First-principles data

Within r²SCAN+rVV10, the etch step (*Si)2(*SiH)SiF + HF(g) + H2O(g) → (*Si)(*SiH)SiF2 + *SiH + H2O(g) (HF breaking the Si-Si back bond, with H2O as the proton's relay; biaxially strained by -2%) on H/Si(100)-(2×1) with H-Si-Si-H dimers (1.14 nm² cell) (remark: the saddle covers only a later part of the step) is found to have a Si-F distance at the transition state (a bond that the reaction forms) of 1.65 Å, a O-H distance at the transition state (a bond that the reaction forms) of 0.99 Å, a Si-H distance at the transition state (a bond that the reaction forms) of 1.93 Å, a scissile F–H bond length in the transition structure of 1.65 Å, a scissile O–H bond length in the transition structure of 1.13 Å and a TS bond distance of the Si–Si bond cleaved in the reaction of 3.03 Å.